Task: estimate the r2SCAN+rVV10 result for Pm-3m ScAl3(100) on P42/mnm ZnF2(110) (remark: this method failed a lab check: work of separation).
Answer: interface separation energy 1.05 J m-2

Task: estimate the r2SCAN+rVV10 result for SiGe(110) [F-43m] covered by SrWO4(001) [I41/a].
Answer: interface separation energy 0.821 J m-2, shortest film–substrate distance 1.75 Å and dipole potential step across the interface -1.27 eV

Q: What does r2SCAN+rVV10 give for CaS(100) [Fm-3m] covered by AlF3(11-20) [R-3c]?
A: The interface separation energy is 0.701 J m-2, the shortest film–substrate distance is 2.20 Å and the dipole potential step across the interface is 2.43 eV.

Task: estimate the r2SCAN+rVV10 result for TaB2(10-11) [P6/mmm] covered by CuAl2(110) [I4/mcm].
Answer: interface separation energy 2.42 J m-2, shortest film–substrate distance 2.20 Å and V_CPD -0.108 eV

Task: estimate the r2SCAN+rVV10 result for Pm-3m FeCo(110) on Pnnm OsSb2(010) (remark: this method failed a lab check: work of separation).
Answer: interface separation energy 2.39 J m-2

Q: What does r2SCAN+rVV10 give for ZrC(100) [Fm-3m] covered by Yb(100) [Fm-3m]?
A: The interface separation energy is 1.86 J m-2, the shortest film–substrate distance is 2.47 Å and the V_CPD is -1.24 eV.

Q: What does r2SCAN+rVV10 give for TaNi2(112) [I4/mmm] covered by MoP(10-10) [P-6m2]?
A: The interface separation energy is 4.19 J m-2, the shortest film–substrate distance is 2.15 Å and the V_CPD is 1.53 eV.

Q: What does r2SCAN+rVV10 give for NaCl(100) [Fm-3m] covered by Ho(10-10) [P63/mmc] (remark: this method failed a lab check: work of separation)?
A: The interface separation energy is 0.440 J m-2.

Task: estimate the r2SCAN+rVV10 result for P4/mmm TiAlN2(001) [rock salt (100)] on P63/mmc RhTe(10-10).
Answer: interface separation energy 1.41 J m-2, shortest film–substrate distance 2.28 Å and V_CPD -3.09 eV

Task: estimate the r2SCAN+rVV10 result for Bi2OS2(001) [P4/nmm] covered by CdS(110) [F-43m].
Answer: interface separation energy 0.507 J m-2, shortest film–substrate distance 2.73 Å and dipole potential step across the interface 0.714 eV

Q: What does r2SCAN+rVV10 give for C2/m BiSe2(100) on P21/c As2Se3(010)?
A: The interface separation energy is 0.397 J m-2, the shortest film–substrate distance is 3.06 Å and the dipole potential step across the interface is -0.245 eV.

Task: estimate the r2SCAN+rVV10 result for YScO3(100) [Pnma] covered by Si(110) [Fd-3m].
Answer: interface separation energy 1.54 J m-2, shortest film–substrate distance 1.75 Å and dipole potential step across the interface 2.81 eV

Q: What does r2SCAN+rVV10 give for AlInAs2(112) [P-4m2] [zincblende (110)] covered by MoS2(0001) [P63/mmc]?
A: The interface separation energy is 0.248 J m-2, the shortest film–substrate distance is 3.18 Å and the dipole potential step across the interface is 0.116 eV.

Task: estimate the r2SCAN+rVV10 result for TiN(100) [Fm-3m] covered by Zr5Te4(110) [I4/m].
Answer: interface separation energy 1.02 J m-2, shortest film–substrate distance 2.29 Å and V_CPD 0.777 eV

Q: What does r2SCAN+rVV10 give for Ti2AlN(0001) [P63/mmc] covered by Cu(111) [Fm-3m]?
A: The interface separation energy is 4.31 J m-2, the shortest film–substrate distance is 2.46 Å and the V_CPD is -0.0531 eV.

Task: estimate the r2SCAN+rVV10 result for Cu2HgGeS4(110) [I-42m] covered by RuAl(100) [Pm-3m] (remark: this method failed a lab check: work of separation).
Answer: interface separation energy 3.29 J m-2

Task: estimate the r2SCAN+rVV10 result for WO3(001) [P4/nmm] covered by Ir(100) [Fm-3m] (remark: this method failed a lab check: work of separation).
Answer: interface separation energy 0.998 J m-2

Q: What does r2SCAN+rVV10 give for Sr2ZnN2(001) [I4/mmm] covered by InGa3N4(010) [Cm] [wurtzite (11-20)]?
A: The interface separation energy is 2.07 J m-2, the shortest film–substrate distance is 2.15 Å and the dipole potential step across the interface is 4.16 eV.

Task: estimate the r2SCAN+rVV10 result for Zr3Al3C5(0001) [P63/mmc] covered by In(101) [I4/mmm].
Answer: interface separation energy 1.83 J m-2, shortest film–substrate distance 2.77 Å and V_CPD 1.18 eV

Q: What does r2SCAN+rVV10 give for BaCl2(001) [Pnma] covered by BaO(100) [Fm-3m]?
A: The interface separation energy is 0.557 J m-2, the shortest film–substrate distance is 2.61 Å and the dipole potential step across the interface is -1.09 eV.

Task: estimate the r2SCAN+rVV10 result for Im-3m Nb(110) on P63/mmc Al5C3N(0001) (remark: this method failed a lab check: work of separation).
Answer: interface separation energy 2.08 J m-2

Task: estimate the r2SCAN+rVV10 result for Ca3BN3(110) [P4/mmm] covered by HfO2(010) [Pbca].
Answer: interface separation energy 1.76 J m-2, shortest film–substrate distance 2.05 Å and dipole potential step across the interface 3.12 eV

Q: What does r2SCAN+rVV10 give for TeO3(10-11) [R-3c] covered by AlTaO4(010) [Pbcn]?
A: The interface separation energy is 2.34 J m-2, the shortest film–substrate distance is 1.79 Å and the dipole potential step across the interface is -2.78 eV.

Task: estimate the r2SCAN+rVV10 result for Ba4Ta2O9(10-12) [P63/m] covered by Cu2HgSiS4(110) [Pmn21].
Answer: interface separation energy 0.720 J m-2, shortest film–substrate distance 1.61 Å and dipole potential step across the interface 1.87 eV